DFT results

Q: What does r²SCAN give for a (10-11) film of YSi2 (about 8 Å thick, with Ga for the outermost Si)?
A: The work function is 4.1 eV.

Task: estimate the HSE result for InMg2SnSr(100) surface (No. 107) (11.7 Å thin film) (remark: doubtful: the k-mesh, or the interpolation on it, may be too coarse).
Answer: work function 3.6 eV

Task: estimate the r2SCAN+D3(BJ) result for AgPdZn2(110) surface (No. 225) (10.8 Å thin film).
Answer: work function 4.6 eV

Task: estimate the HSE result for GeTiY(100) surface (No. 139) (8.0 Å thin film).
Answer: work function 3.4 eV

Task: estimate the LDA result for Ag5In4(010) surface (No. 2) (9.1 Å thin film).
Answer: work function 4.4 eV

Q: What does HSEsol give for the (10-10) surface of TaMo2N3 (P-31m) (8.6 Å film)?
A: The work function is 3.8 eV.

Task: estimate the GGA-PBEsol result for SbTi5(010) surface (No. 65) (13.0 Å thin film).
Answer: work function 4.5 eV

Task: estimate the GGA-PBEsol result for Au5Ga2Ge2(110) surface (No. 12) (10.5 Å thin film).
Answer: work function 4.6 eV

Task: estimate the r²SCAN result for AgAl2Ti(110) surface (No. 99) (10.5 Å thin film).
Answer: work function 4.1 eV

Q: What does GGA-PBEsol give for C2Nb3(0001) surface (No. 167) (10.0 Å thin film)?
A: The work function is 4.8 eV.

Q: What does mBEEF give for AgGaPd2(110) surface (No. 123) (6.2 Å thin film)?
A: The work function is 4.6 eV.

Q: What does r²SCAN give for a film, in (100) orientation, of In2Pd2Zn (film thickness ~10 Å, plane indexed on the ordered lattice, Tl replacing the outermost In atoms)?
A: The work function is 4.3 eV.